Computed values

[HSE06] silver bismuth tungstate (C2/m): mean distance from Ag to its 2 nearest neighbours = 2.311 Å
[r2SCAN] Cr2Ag2SbS6 (C2/m): mean distance from Ag to its 2 nearest neighbours = 2.352 Å